crystal  space group  system  method  theoretical band gap [eV]  measured
Ca2Pd2Sn  Immm, orthorhombic  -  HISS  0.00  -
4H-ZnS  P63mc  -  BEEF-vdW  2.10  band gap 3.85 eV (4H)
AlAsIn3P3  Amm2, orthorhombic  +2.4% biaxial strain parallel to (010), zero out-of-plane strain  SCAN+rVV10  0.93  -
Mn2N  P63/mmc  -  LAK  0.00  -